* Co4GeSi3 (P21), at 7.5 GPa: DFT-LDA electronic density of states near the Fermi level (within about 0.4 eV) 0.370 states/eV per atom